Computed values

## indium gallium oxide (amorphous, 1 In per 5 Ga), Ga atom (bonded to 5 O; 3.93 Å from the defect) at an O vacancy holding two H (charge 0; as two H on metals; the missing O was bonded to 1 In and 2 Ga; nearest metals Ga at 1.6 Å, Ga at 2.1 Å, In at 2.4 Å, Ga at 3.2 Å and Ga at 3.6 Å)
LAK on r²SCAN geometries results
remark: such values missed their lab check; a learned potential made the glass
⁷¹Ga C_Q: 8.4 MHz

## amorphous 2:3:1 indium-gallium-zinc oxide, Ga atom (bonded to 5 O; 3.88 Å from the defect) at interstitial H (charge -1; as H on metal; nearest metals Ga at 1.7 Å, Zn at 1.7 Å, Ga at 2.5 Å, In at 3.5 Å and In at 3.6 Å)
LAK on r²SCAN geometries results
remark: such values missed their lab check; a learned potential made the glass; usually not the lowest form at this charge; includes a lasting rearrangement of the glass
⁷¹Ga C_Q: 24.4 MHz

## amorphous 1:4:1 indium-gallium-zinc oxide, Ga atom (bonded to 5 O; 3.70 Å from the defect) at interstitial H (charge +1; as a hydroxyl; nearest metals Ga at 2.4 Å, Zn at 2.5 Å, Ga at 3.1 Å, Ga at 3.2 Å and Ga at 3.3 Å)
r2SCAN results
remark: such values missed their lab check; a learned potential made the glass; includes a lasting rearrangement of the glass
⁷¹Ga C_Q: -7.3 MHz
quadrupolar asymmetry parameter ηQ: 0.67

## gallium zinc oxide (amorphous, 2 Ga per 1 Zn), Ga atom (bonded to 4 O; 3.34 Å from the defect) at an O vacancy (charge 0; the missing O was bonded to 2 Ga and 1 Zn; nearest metals Ga at 1.5 Å, Ga at 1.5 Å, Zn at 2.3 Å, Ga at 2.9 Å and Ga at 3.3 Å)
r2SCAN results
remark: such values missed their lab check; a learned potential made the glass
⁷¹Ga C_Q: -13.6 MHz
quadrupolar asymmetry parameter ηQ: 0.68